Sr3AsN (Pnma) / r2SCAN+rVV10 / unsigned quadrupole coupling constant (QCC) of N: 0.221 MHz / highest N NQR frequency: 0.209 MHz